Simulation summary

## (1̄11) HfF₄, reaction Hf(CH3)3* + F* → Hf vacancy + HfF(CH3)3(g) at a top Hf atom (originally bonded to 6 F), 1.78 nm^2 surface supercell
HSE06-D3(BJ)//r2SCAN+rVV10 results
remark: not checked against measurements
desorption energy (E_des) of the etch product: 2.10 eV

## wurtzite GaN in P63mc, In on Ga's site next to a vacancy of N, charge +2, spin 1/2, about Cs symmetry, nucleus: Ga with 4 N at 1.92 to 1.99 Å, 6.33 Å from the atom with the most spin, mean of 2 alike
DD-PBE0 on HSE06 geometries results
remark: rough, as it's sensitive to the k-mesh; the isotropic part lacks core polarization
Fermi contact term for ⁶⁹Ga: 16.1 MHz
axial hyperfine coupling constant b of ⁶⁹Ga (with A∥ = a + 2b): 1.01 MHz